4H-CSi, Al substituting for Si, 4H polytype, charge 0, spin 1/2, on the hexagonal site of Si, about C1 symmetry, nucleus: C with 4 Si at 1.89 to 1.90 Å, 6.07 Å from the atom with the most spin by HSE06 (remark: the cell is far too small for this state; sensitive to the k-mesh; rough, as it's sensitive to the k-mesh) => isotropic ¹³C hyperfine coupling constant 3.72 MHz, dipolar part of the ¹³C hyperfine interaction, (A∥ − A_iso)/2 5.53 MHz